Calculated properties

| Crystal | Theory | Remark | ΔE_rxn (electronic) [eV] | Thermodynamic driving force as ΔG of reaction at 200 °C, each gas at 1 bar [eV] | Thermodynamic driving force as ΔG of reaction at 300 °C, each gas at 1 bar [eV] | Thermodynamic driving force as ΔG of reaction at 400 °C, each gas at 1 bar [eV] |
|---|---|---|---|---|---|---|
| reaction 6 Al(N(CH3)2)3(g) + 1/2 [ScI3]2(g) → Al3Sc(s) + 3 AlI(g) + 18 CH3NCH2(g) + 9 H2(g) | RPBE//rev-vdW-DF2 | this method missed its lab check, putting depositions too far uphill | 25.28 | 5.04 | 1.51 | -2.03 |
| the reaction Ru(CH3)Cp(CO)2(g) + 6 NH3(g) → Ru(s) + 6 HCN(g) + 2 CO(g) + 10 H2(g) | r2SCAN+rVV10//rev-vdW-DF2 | this method missed its lab check, putting depositions too far uphill | 15.85 | 6.44 | 4.97 | 3.49 |
| reaction 3/10 Mo3Si(s) + MoCl5(g) → 19/10 MoCl2(s) + 3/10 SiCl4(g) | r2SCAN+rVV10//rev-vdW-DF2 | this method missed its lab check, putting depositions too far uphill | -2.94 | -2.02 | -1.84 | -1.66 |
| RhF6 (g) + 3 CH3CH2OH (g) = Rh (s) + 3 CH3CHO (g) + 6 HF (g) | RPBE//rev-vdW-DF2 | this method missed its lab check, putting depositions too far uphill | -5.03 | -8.96 | -9.69 | -10.42 |
| reaction 16/3 CuAl2(s) + [CuCl]4(g) → 28/3 CuAl(s) + 2/3 [AlCl3]2(g) | optB88-vdW//rev-vdW-DF2 | this method missed its lab check, putting depositions too far uphill | -7.03 | -6.38 | -6.25 | -6.12 |
| reaction IrCp(CO)2(g) + 23/2 O3(g) → Ir(s) + 5 CO2(g) + 2 CO(g) + H2(g) + 23/2 O2(g) + 3/2 H2O(g) | optB88-vdW//rev-vdW-DF2 | this method missed its lab check, putting depositions too far uphill | -38.61 | -44.36 | -45.55 | -46.71 |
| reaction 2 MoOCl4(g) + 7/4 Si2H6(g) → MoSi2(s) + MoO2Cl2(g) + 3/2 SiCl4(g) + 21/4 H2(g) | rev-vdW-DF2 | this method missed its lab check, putting depositions too far uphill | -5.65 | -7.66 | -8.04 | -8.42 |
| reaction NbCp(CO)4(g) + Si2H6(g) → NbSi2(s) + 5/3 CH3CCH(g) + 4 CO(g) + 13/6 H2(g) | rev-vdW-DF2 | this method missed its lab check, putting depositions too far uphill | 4.00 | -0.14 | -0.94 | -1.73 |
| reaction Al(CH3CH(CH2)CH3)3(g) + Co(EtCp)2(g) → CoAl(s) + 2 cyclo[C(CHCH3)CHCHCHCH](g) + CH3CH(CH3)CH3(g) + 2 CH3C(CH2)CH3(g) + 3/2 H2(g) | rev-vdW-DF2 | this method missed its lab check, putting depositions too far uphill | 1.49 | -2.19 | -2.86 | -3.52 |
| reaction 3 IrCl(CO)3(g) + 13/2 SiH4(g) → Ir3Si5(s) + 3/2 SiCl2(g) + 9 CO(g) + 13 H2(g) | optB88-vdW//rev-vdW-DF2 | this method missed its lab check, putting depositions too far uphill | 0.37 | -8.47 | -10.12 | -11.79 |
| the reaction NiCp(NO)(g) + 4 SiH2I2(g) → NiSi2(s) + CpH(g) + 2 SiI4(g) + 7/2 H2(g) + NO(g) | r2SCAN+rVV10//rev-vdW-DF2 | this method missed its lab check, putting depositions too far uphill | -0.50 | -1.65 | -1.87 | -2.10 |
| reaction Mo((CH3)3CN)2(N(CH3)2)2(g) + 24 N2O(g) → Mo(s) + 12 CO2(g) + 15 H2(g) + 26 N2(g) | RPBE//rev-vdW-DF2 | this method missed its lab check, putting depositions too far uphill | -51.67 | -73.78 | -77.54 | -81.38 |